First-principles data

BeO (P63mc) (wurtzite structure, in shear on (10-10) along [-12-10], other stresses relaxed) was studied in r2SCAN (remark: not checked against measurements), where its critical engineering shear strain at the stress peak equals 31.5 %. the aqueous cleavage of the Si-Si bond of SiF-Si at a corner of a ten-atom cage cut from silicon and capped with H, as on a (111) face (a cluster model of silicon) by HF with H3O⁺ (3 further explicit waters, etchant at 1 mol/L, its parts already together, associative path) was studied in r2SCAN-D4/SMD//B3LYP-D4 (remark: this method missed its lab check; the change with temperature is unreliable), where its log10 of the Eyring rate constant per bond (s⁻¹) at 80 °C and 1 M preassociated etchant equals -7.5. Within PBEsol, Y on Hf's site in a stack of amorphous HfO2 between TiN(001) electrodes (at interface 1, 2.4 Å away from the last atomic plane of the electrode, bonded to 1×N and 5×O, 8.6×10¹³ cm⁻²) (remark: one site in one model; not checked against measurements) is found to have a formation energy at the electrode Fermi energy with respect to hexagonal close-packed Y and Hf of -0.66 eV. Hf–Cp bond cleavage in CpHf(N(CH3)2)2* yielding Hf(N(CH3)2)2* and surface-bound Cp on the Hf/N termination of HfN(100) was studied in RPBE//rev-vdW-DF2 (remark: the barrier may be too low, as DFT didn't follow the whole path; a much lower path may exist; DFT didn't follow the whole path), where its activation energy from the adsorbed reactant equals 1.49 eV. Within ωB97M-V/SMD//B3LYP-D4, the aqueous cleavage of the Si-O bond of SiF-O at a corner of the prism Si6O9, on the edge between its two triangles, whose other corners bear H (a cluster model of SiO2) by F⁻ (3 extra explicit H2O, [etchant] = 1 M, associative pathway) (remark: this method missed its lab check) is found to have a G(reactant complex) − G(separated reactants) at 25 °C of 28.2 kJ/mol, a Gibbs free energy of the first transition state (Si-F bond formation) relative to the separated reactants at 25 °C of 37.7 kJ/mol, a relative Gibbs energy of intermediate 1 (adduct, 25 °C, separated reactants = 0) of -1.9 kJ/mol, a Gibbs free energy change ΔG on going from the separated reactants to the second TS (Si–O bond formation) at 25 °C of 9.0 kJ/mol, a Gibbs energy ΔG of the 2nd intermediate (addition complex) relative to the infinitely separated reactants at 25 °C of 2.0 kJ/mol and a free-energy change from the separated reactants to the third transition state at 25 °C (breaking of the Si-O bond and transfer of 3 H) of 48.2 kJ/mol. The reaction SiH3CH3(g) → SiH2CH3* + H* (dissociative adsorption; SiH2CH3 goes to the Ge atom and H to the Si atom) at the two atoms of one dimer (bare Si and bare Ge) on Si0.5Ge0.5 (001) 2x1, clean, fully strained to Si, in-plane strain −2.0% (surface supercell of 2.36 nm²) was studied in transition-state theory on HSE06-D3(BJ)//r2SCAN+rVV10 (remark: r2SCAN+rVV10 missed its lab check on barriers; one random arrangement of the alloy), where its log10(k/s⁻¹) from the adsorbed state at 800 °C equals 10.5 and its log10(k/s⁻¹) from the adsorbed state at 1000 °C equals 10.9. Within r2SCAN with half a core hole, an O atom (neighbours Ga at 1.85 Å (which has 4 O), Zn at 1.99 Å (3 O), Zn at 2.07 Å (3 O), Zn at 2.10 Å (4 O); 2.45 Å from the defect) at an O vacancy (charge 0; the missing O was bonded to 1 Ga and 3 Zn; nearest metals Ga at 1.4 Å, Zn at 1.7 Å, Zn at 1.7 Å, Zn at 2.3 Å and Zn at 3.3 Å) in a-InGaZnO (In:Ga:Zn = 1:1:2) (remark: such values missed their lab check; a learned potential made the glass) is found to have an O K-edge XAS onset shift vs. the same atom in the defect-free structure of -0.43 eV and an O K-edge absorption centroid shift relative to the same atom without the defect of -0.29 eV. Within r2SCAN on r2SCAN+rVV10 geometries, a C atom (in C5H7O2; bonded to O and 2 C; one of 2 alike) of reacted acetylacetone (enol) (split into C5H7O2 (on Sn) and H (on O)) on clean rutile SnO2(110) (coverage 0.78 × 10¹⁴ cm⁻²) (remark: other products may be lower; less sure, as electrons probably drifted into a level that the hole pulls down) is found to have a QTAIM charge of C in the presence of the core hole, including the hole's charge of -0.40 e and an adsorbate's uptake of Bader electrons in response to core ionisation (overstates the charge transfer) of 0.25. TS2 of the water-mediated Si-Si bond cleavage in aqueous solution for the silicon model cluster Si(OH)3-Si(SiH3)3 (3 further explicit waters, in pure water, associative path; at this point: Si-Si breaks and H transfer) was studied in B3LYP-D4/C-PCM, where its Si–Si_LG distance (LG: leaving group) equals 3.199 Å and its abs(ν_imag) equals 72 1/cm. wurtzite Al0.67Sc0.33N with Y on 16.7% of the cation sites ((0001) film at -2% biaxial strain, one quasi-random Al24Sc16Y8N48 cell, lowest unconstrained path found for polarization reversal in 48 formula units) was studied in r2SCAN+rVV10 (remark: not checked against measurements), where its barrier height for polarization switching equals 55.1 meV per formula unit. Within HSE06+D3(BJ), V_Mo in the near-interface region of amorphous SiO2 on a MoS2 monolayer (3.1 Å into monolayer MoS2 from interface 2, site bonded to 6 S) (remark: one site in one model; includes a wider rearrangement of the stack; the carrier is trapped on other atoms nearby; not converged with the cell's size; this method missed its lab check) is found to have a defect level (0/-1) above EV of a-SiO2 of 3.60 eV and a separation between the amorphous SiO2 conduction-band edge and the 0/-1 trap level, EC − Et of 3.87 eV. Within rev-vdW-DF2, Ti(CH3)Cl3 on Al-terminated Al3Ti(110) with 5.7 preadsorbed C2H5 per nm² (A = 1.4 nm²) (remark: an adsorbed state may be short-lived) is found to have an intramolecular Ti–C bond length of the adsorbed species of 2.04 Å, an intramolecular C–H bond length of the adsorbed species of 1.10 Å and an intramolecular Ti–Cl bond length of the adsorbed species of 2.19 Å. the reaction CH2C(C)OH* → CHC(C)OH* + H* on Ir(100) was studied in RPBE//rev-vdW-DF2, where its activation energy from the adsorbed reactant equals 0.61 eV. Within one-shot HSE06 on r2SCAN+rVV10 orbitals and geometries, a free-standing (101) film of 6 cation layers cut from tetragonal (P42/nmc) Hf0.5Zr0.5O2 (indexed on a 3.6 × 3.6 × 5.2 Å cell, Hf and Zr in alternate planes, with 2 H2O taken up on each face, doped with 2 Gd for Hf and 1 O vacancy per 45 Å² cell, dopants in the outermost cation layer at the face with the higher vacuum level before doping) (remark: not checked against measurements; sensitive to the arrangement of H; the k-mesh can miss a band edge; 4f levels left out) is found to have an IP at the higher-vacuum-level face (pre-doping) of 6.35 eV, an ionization energy of the face with the lower pre-doping vacuum level of 7.71 eV, an electron affinity on the side that had the higher vacuum level in the undoped film of 0.84 eV, an electron affinity at the face with the lower pre-doping vacuum level of 2.20 eV and a calculated bandgap (counting any surface states) of 5.5 eV. Within r2SCAN ΔSCF on r2SCAN+rVV10 geometries, a Co atom (in C11H10Co2O5; bonded to 4 C and Co, and to O of the surface) of the adsorbed product of the step CCTBA → CO* + C11H10Co2O5* (CCTBA dissociates at its Co-C bond) on HfO2(-111) (monoclinic, clean surface) (coverage 0.76 × 10¹⁴ cm⁻²) (remark: its lab check passed, but had no case like this; its calibration, in a metal, may not carry over; the product may have lower forms; less sure for a transition metal in a compound) is found to have an EB(Co 2p3/2) (adsorbate-free surface E_vac = 0, calibrated to one experimental line) of 785.96 eV. A beryllium atom occupying a zirconium lattice site (Be_Zr) in zirconium diboride (P6/mmm) (rich limits from the elemental reference phases or the onset of spontaneous vacancy formation, neglecting secondary compound phases) was studied in PBEsol on r2SCAN geometries (remark: not checked against measurements; may not be converged with the cell's size), where its solution energy of Be under Zr-rich conditions, relative to bulk Be equals 4.60 eV and its solution energy of Be under B-rich conditions, relative to bulk Be equals 1.36 eV. An In atom (bonded to 6 O; 3.76 Å from the defect) at an O vacancy (charge 0; the missing O was bonded to 3 In; nearest metals In at 1.7 Å, In at 2.3 Å, In at 2.5 Å, In at 3.0 Å and In at 3.2 Å) in amorphous In-Zn oxide (In:Zn = 2:1) was studied in LAK on r2SCAN geometries (remark: such values missed their lab check, which had only other elements; a learned potential made the glass; the structure isn't a minimum in HSE06), where its indium-115 quadrupolar coupling C_Q equals 138 MHz. substitutional B at the Ti site 3.1 Å below the Si/Ti-terminated TiSi(210) surface (b shortest, a longest axis, B relaxes away from the substitutional position) was studied in BEEF-vdW on rescaled rev-vdW-DF2 geometries (remark: the same calculation in rev-vdW-DF2 missed its lab check on pure metals; metastable, as the impurity lies lower away from the site), where its E_subst for B replacing Ti, with μ(B) = E(BH3, gas) − (3/2)E(H2, gas) and μ(Ti) = E(solid Ti) per atom equals 3.59 eV and its segregation energy E_seg with respect to the same type of site at a depth of 5.1 Å (negative if this site is favoured) equals 0.65 eV. Within PBEsol on HSE06 geometries, a pair made of a lithium atom occupying a zinc lattice site and a magnesium atom occupying a zinc lattice site (Li_Zn–Mg_Zn) in zinc(II) oxide (charge 0, spin 1/2, about Cs symmetry, nucleus: O with 1 Li at 1.88 Å and 3 Zn at 1.94 to 1.95 Å, 3.41 Å from the atom with the most spin, mean of 2 alike) (remark: another electronic state than HSE06's) is found to have an isotropic hyperfine interaction with the oxygen-17 nucleus of -1.17 MHz, an axial component of the ¹⁷O hyperfine tensor, (A∥ − A_iso)/2 of -3.88 MHz, a ¹⁷O nuclear quadrupole coupling e²Qq/h of 2.95 MHz and a spin density integrated over the atom's Voronoi cell of 0.023 electrons. A pair made of a lithium atom occupying a gallium lattice site and a missing oxygen atom (Li_Ga–v_O) in monoclinic gallium(III) oxide (charge state -2, O site with 3 Ga neighbours at 1.84–1.94 Å and Ga site with 6 O neighbours at 1.94–2.07 Å) was studied in r2SCAN (remark: the vacancy's electrons may be shared out unevenly), where its mean Bader charge on 2 O atoms at 2.3 Å from the defect centre equals -1.32 e, its mean Bader charge on 2 Ga atoms at 2.4 Å from the defect centre equals 1.31 e, its mean Bader charge on 2 O atoms at 2.4 Å from the defect centre equals -1.32 e, its mean Bader charge on 2 O atoms at 3.0 Å from the defect centre equals -1.31 e, its mean Bader charge on 2 Ga atoms at 3.1 Å from the defect centre equals 1.99 e and its mean Bader charge on 2 O atoms at 3.1 Å from the defect centre equals -1.29 e. layered hexagonal (held flat) AlN with Zn on 12.5% of the cation sites and Ge on 12.5% of the cation sites (stress-free, one quasi-random Al36Zn6Ge6N48 cell) was studied in HSE06 on r2SCAN+rVV10 geometries (remark: this method missed its lab check), where its calculated bandgap (counting any defect levels) equals 2.6 eV. Within LAK on r2SCAN geometries, an O atom (bonded to 1 Ga and 3 Zn; 3.96 Å from the defect) at an O vacancy (charge +2; the missing O was bonded to 2 Ga and 1 Zn; nearest metals Ga at 1.9 Å, Zn at 2.6 Å, Ga at 2.6 Å, Ga at 3.3 Å and Zn at 3.4 Å) in amorphous In-Ga-Zn oxide (In:Ga:Zn = 1:3:2) (remark: such values missed their lab check; a learned potential made the glass) is found to have a ¹⁷O quadrupolar coupling constant C_Q of 3.59 MHz. Within r2SCAN-D4//rev-vdW-DF2, solid Ni(C11H17O2)2 (C11H17O2 has SMILES C=CCCCCC(C(C)=O)=C(C)[O-]) (molecular solid, P2/c, 2 f.u. per primitive cell) (remark: the same calculation in rev-vdW-DF2 missed its lab check on differences between like compounds) is found to have an E_sub (no ZPE or thermal corrections) of 184.5 kJ/mol, a ΔH_sub(298 K) estimated as ΔE_static − 2RT of 179.6 kJ/mol and a ΔE_disp (D4 part of the static sublimation energy) of 106.6 kJ/mol. Within transition-state theory on ωB97M-V//r2SCAN+rVV10, the reaction O-H* + SiCl4 → O-SiCl3* + HCl (first ligand exchange) on OH/H-terminated Ge(100)-(2×1), one of each per dimer, with all OH groups on the same side of the dimer row (surface supercell of 1.28 nm²) (remark: r2SCAN+rVV10 missed its lab check on barriers) is found to have a log10(k/s⁻¹) from the adsorbed state at 300 °C of 10.3 and a log10(k/s⁻¹) from the adsorbed state at 400 °C of 10.7.